Simulation summary

[optB88-vdW] Ag4Al4O3S5 (P1, no. 1) (remark: doubtful: it includes the strain energy of another functional's geometry): alloy formation enthalpy from the Pna21 parent compounds AgAlO2 and AgAlS2 = 25.55 meV per atom